Crystal & Theory & Remark & Result \\
\hline
WN (10-10)/SnF3 (100) stack & r2SCAN+rVV10 & - & shortest distance across 2.25 Å; interface dipole 0.09 eV \\
PrH2 (111)/Ir (110) stack & r2SCAN+rVV10 & - & work of separation 3.45 J/m²; shortest distance across 1.66 Å; contact potential -2.13 eV \\
Au (001)/KCl (001) & r2SCAN+rVV10 with HSE06 band edges & - & electron barrier 3.44 eV \\
P63/mmc PdTe(10-10) on Fm-3m TaN(100) & r2SCAN+rVV10 & - & work of separation 1.28 J/m²; shortest distance across 2.75 Å; contact potential 1.79 eV \\
Cu (001)/AlF3 (10−10) & r2SCAN+rVV10 & - & spacing 2.41 Å \\
Fm-3m Pd(100) on R-3m Th3N4(0001) & r2SCAN+rVV10 & - & shortest distance across 2.02 Å; interface dipole 1.03 eV \\
P63/mmc Al5C3N(0001) on R-3m Ba2NF(10-14) & r2SCAN+rVV10 with HSE06 band edges & - & valence offset (film less substrate) -0.42 eV; conduction offset (film less substrate) 0.04 eV \\
Cd (0001)/quartz-structured SiO2 (0001) & r2SCAN+rVV10 & this method failed a lab check: a work of adhesion's change between two substrates & work of separation 0.26 J/m²; work of adhesion (at most twice the metal's surface energy) 0.26 J/m²; contact angle 115 degrees \\
a-ZrO2 with a largely disordered Al3Cu metal gate, interfacial oxygen 2 nm⁻² & r²SCAN & a learned potential made the glass; this method failed its lab check & effective work function 3.711 eV \\
R-3c AlF3(01-12) on Fm-3m TiC(100) & r2SCAN+rVV10 & an idealized interface; this method failed its lab check & inverse interface capacitance with frozen ions 5.0 m²/F; added equivalent oxide thickness with frozen ions 1.7 Å \\
CeO2 (111)/Bi2Ti4O11 (201) stack & r2SCAN+rVV10 & - & work of separation 1.07 J/m²; shortest distance across 1.92 Å; interface dipole -0.75 eV \\
YIr2 (110)/GeS (001) stack & r2SCAN+rVV10 & this method failed a lab check: work of separation & work of separation 2.50 J/m² \\
PbSnO3/BaTiO3 heterojunction, coherently strained to (001)-oriented PbSnO3 & a dielectric-dependent hybrid+SOC & - & hole barrier from the first layer into the second 0.266 eV; calculated first layer's gap 3.003 eV; calculated second layer's gap 3.064 eV \\
HfO2 (010) [Pbca]/trigonal SiO2 (10-10) stack & r2SCAN+rVV10 & - & shortest distance across 1.64 Å \\
a-Al0.7Zr0.3O1.2N0.3/4H-SiC gate stack & r²SCAN & a learned potential made the glass & insulator density 3.787 g/cm³; insulator's optical permittivity 3.675 \\
TiSi2/GaP (110) & r²SCAN & - & interface energy 1.38 J/m² \\